Computed values

In experiments on unstrained Cu2ZnGeSe4 (phase not stated), the band gap is 1.57 eV (300 K, direct, average or recommended value).
Task: estimate the vdW-DF3-opt1 result for stannite Cu2ZnGeSe4 (uniaxial [100] strain of -3.6%).
Answer: calculated energy band gap 0.00 eV

Task: estimate the rMS-RPBEl result for CsKSeS [#156].
Answer: harmonic mean of the directional hole effective masses 3.665 m₀